Calculated properties

PBEsol predicts that BeZnSe2 (P3m1) has a theoretical density of 4.910 g cm⁻³, a nearest-neighbor distance averaged over all atoms of 2.284 Å, an a of 3.798 Å, a lattice parameter c of 6.290 Å and an average Be-site bond length (4 nearest neighbors) of 2.278 Å. PBE gives Co<sub>2</sub>Cu<sub>3</sub>Al<sub>5</sub> (P4/mmm) a theoretical density of 5.811 g cm⁻³, a nearest-neighbor distance averaged over all atoms of 2.520 Å, an a of 2.887 Å, a lattice parameter c of 15.20 Å and an average Co-site bond length (14 nearest neighbors) of 2.654 Å. In experiments on AuIn2 (Fm-3m), the density is 10.3 g/cm³ and a = 6.51 Å (CaF2 type). PBEsol predicts that AuIn2 (Fm-3m) has a theoretical density of 10.15 g cm⁻³, a nearest-neighbor distance averaged over all atoms of 2.830 Å, an a of 6.535 Å and an average In-site bond length (4 nearest neighbors) of 2.830 Å. PBEsol gives Li2La2PbSi2 (Cmc21) a theoretical density of 5.862 g cm⁻³, a nearest-neighbor distance averaged over all atoms of 2.769 Å, an a of 4.530 Å, a b lattice parameter of 19.30 Å, a lattice parameter c of 7.192 Å and an average Pb-site bond length (3 nearest neighbors) of 2.683 Å. r²SCAN+rVV10 gives HfGeTi2S8 (Pmm2) a theoretical density of 3.916 g cm⁻³, a nearest-neighbor distance averaged over all atoms of 2.373 Å, an a of 3.459 Å, a b lattice parameter of 4.867 Å, a lattice parameter c of 15.20 Å and a first-shell ⟨d⟩ at the S site of 2.422 Å. In experiments on unstrained NdS (cubic, Fm-3m), the density is 6.36 g/cm³. PBE predicts that NdS (Fm-3m) (+2.4% uniaxial strain along [001]) has a theoretical density of 5.931 g cm⁻³, a nearest-neighbor distance averaged over all atoms of 2.887 Å, a shortest bond length from Nd to its first coordination sphere of 2.887 Å, a distance from Nd to its farthest first-shell neighbor of 2.961 Å and a mean transverse strain ε<sub>trans</sub> of -0.153 %. Experimentally, HfTiO4 (Pbcn) has a density of 7.21 g/cm³. PBEsol gives HfTiO<sub>4</sub> (hafnium titanate) (Pc) a theoretical density of 7.629 g cm⁻³, a nearest-neighbor distance averaged over all atoms of 1.917 Å, an a of 4.840 Å, a b lattice parameter of 5.269 Å, a lattice parameter c of 4.976 Å and an interaxial angle β in the conventional cell of 95.17 deg. r²SCAN+D3(BJ) predicts that GaB<sub>5</sub>N<sub>3</sub>P<sub>3</sub> (Amm2) has a theoretical density of 2.421 g cm⁻³, a nearest-neighbor distance averaged over all atoms of 1.619 Å, an a of 6.298 Å, a b lattice parameter of 2.543 Å, a lattice parameter c of 22.16 Å and a first-shell ⟨d⟩ at the Ga site of 2.009 Å. PBEsol predicts that Al4NPAs2 (R3m) has a theoretical density of 3.327 g cm⁻³, a nearest-neighbor distance averaged over all atoms of 2.225 Å, an a of 3.754 Å, a lattice parameter c of 37.14 Å and a first-shell ⟨d⟩ at the Al site of 2.307 Å. PBEsol predicts that NbMoWTiO<sub>8</sub> (Pm) has a theoretical density of 6.889 g cm⁻³, a nearest-neighbor distance averaged over all atoms of 1.956 Å, an a of 4.838 Å, a b lattice parameter of 2.819 Å, a lattice parameter c of 9.696 Å and an interaxial angle β in the conventional cell of 91.25 deg. Measurements on Cu2S (chalcocite, P21/c) find a density of 5.8 g/cm³ (specific gravity). PBEsol gives Cu<sub>2</sub>S (cuprous sulfide) (Pn-3m) a theoretical density of 4.570 g cm⁻³, a nearest-neighbor distance averaged over all atoms of 2.110 Å, an a of 4.872 Å and an average S-site bond length (4 nearest neighbors) of 2.110 Å. PBE gives Sb<sub>4</sub>PO<sub>4</sub>Cl (C2/m) a theoretical density of 5.683 g cm⁻³, a nearest-neighbor distance averaged over all atoms of 2.282 Å, an a of 12.23 Å, a b lattice parameter of 3.763 Å, a lattice parameter c of 8.050 Å and an interaxial angle β in the conventional cell of 103.1 deg.